r²SCAN run on Ir1 Ni3 (space group Pmm2, orthorhombic) (remark: doubtful: it includes the strain energy of another functional's geometry) finished: formation energy from the elements = 0.05 eV per atom
GGA-PBE run on Ag1 Cu1 Ni1 Sn1 (space group Pmm2, orthorhombic) (remark: doubtful: it includes the strain energy of another functional's geometry) finished: formation energy from the elements = 0.05 eV per atom
PET-MAD-S 1.6 (machine-learned potential) run on ordered GaSb0.25P0.75 (space group P-43m, cubic) finished: formation energy from the elements = -0.38 eV per atom
r²SCAN run on Cr1 N1 (space group P6_3mc, hexagonal) (remark: doubtful: it includes the strain energy of another functional's geometry) finished: formation energy from the elements = -0.50 eV per atom [observed: Cr1 N1 (Fm-3m): formation enthalpy -117.2 kJ/mol (298 K)]
rev-vdW-DF2 run on Al3 Hg1 La1 (space group I4mm, tetragonal) finished: formation energy from the elements = -0.43 eV per atom
SCAN run on PtCdSeTe (space group P4/mmm) (remark: doubtful: it includes the strain energy of another functional's geometry) finished: formation energy from the elements = -0.26 eV per atom
vdW-DF run on C1 Ge3 (space group P-4m2, tetragonal) finished: formation energy from the elements = 0.57 eV per atom
GGA-PBEsol run on Pt2 Ru1 (space group Immm, orthorhombic) (remark: doubtful: it includes the strain energy of another functional's geometry) finished: formation energy from the elements = 0.05 eV per atom
r2SCAN+rVV10 run on Ca2 O6 Ru1 Zr1 (space group P4/mmm, tetragonal) (remark: doubtful: it includes the strain energy of another functional's geometry) finished: formation energy from the elements = -2.74 eV per atom
GGA-PBE run on Al1 S3 V1 (space group R32, rhombohedral) (remark: doubtful: it includes the strain energy of another functional's geometry) finished: formation energy from the elements = -0.97 eV per atom
GGA-PBE run on Bi1 Li2 Sb1 Te4 (space group Pmma, orthorhombic) finished: formation energy from the elements = -0.41 eV per atom
PET-MAD-S 1.6 (machine-learned potential) run on N5 Nb1 Ti4 (space group R-3m, rhombohedral) finished: formation energy from the elements = -1.82 eV per atom
PET-MAD-S 1.6+D3(BJ) (machine-learned potential) run on Sn2SSe3 (space group P-3m1), P-3m1 order with 25% unlike pairs finished: formation energy from the elements = -0.47 eV per atom
GGA-PBE run on Ga2 La1 Mn1 (space group P4/mmm, tetragonal) (remark: doubtful: it includes the strain energy of another functional's geometry) finished: formation energy from the elements = -0.22 eV per atom
GGA-PBE run on Hf1 O9 Pb3 Sn2 (space group Cmmm, orthorhombic) finished: formation energy from the elements = -1.63 eV per atom
BLYP run on C1 N2 Zr3 (space group C2/m, monoclinic) (remark: doubtful: it includes the strain energy of another functional's geometry) finished: formation energy from the elements = -1.67 eV per atom
GGA-PBEsol run on Ca3VN3 (space group Cmcm) finished: formation energy from the elements = -1.18 eV per atom
MACE-MPA-0 (machine-learned potential) run on Al1 Hf1 Ni6 (space group P4/mmm, tetragonal) finished: formation energy from the elements = -0.49 eV per atom
r²SCAN run on Hf1 Mg1 O3 (space group Cm, monoclinic) (remark: doubtful: it includes the strain energy of another functional's geometry) finished: formation energy from the elements = -3.37 eV per atom
GGA-PBE run on C6 Hf1 Si3 Ta2 (space group P3m1, trigonal) finished: formation energy from the elements = -0.03 eV per atom
SevenNet-0 (machine-learned potential) run on CuSbF2I2 (space group P4mm) (remark: doubtful: it includes the strain energy of another functional's geometry) finished: formation energy from the elements = -1.08 eV per atom
PBE+D3(BJ) run on Al3 In3 N4 P2 (space group Amm2, orthorhombic) (remark: doubtful: the cells may differ in a second way, such as a distortion that only some of them made, so their differences needn't come from the stated change) finished: formation energy from the elements = -0.11 eV per atom
LDA run on Al1 As3 Ga3 Sb1 (space group Amm2, orthorhombic) (remark: doubtful: it includes the strain energy of another functional's geometry) finished: formation energy from the elements = -0.28 eV per atom
GGA-PBE run on GeS (space group P63mc) finished: formation energy from the elements = -0.11 eV per atom [observed: GeS (Pnma): formation enthalpy -69 kJ/mol (298 K)]